Simulation summary

| Formula | Case | Theory | Remark | Stable charge state at the VBM of amorphous HfO$_{2}$ [e] | Stable charge state at the CBM of amorphous HfO$_{2}$ [e] |
|---|---|---|---|---|---|
| O-deficient site (V_O) with added H close to the a-HfO$_{2}$/a-SiO$_{2}$ interface | 0.3 Å into the amorphous HfO2 from interface 1 | r²SCAN | one site in one model; shallow levels aren't counted; the passivant doesn't stay bonded at the defect; includes a wider rearrangement of the stack; its depth differs with its charge | 3 | -1 |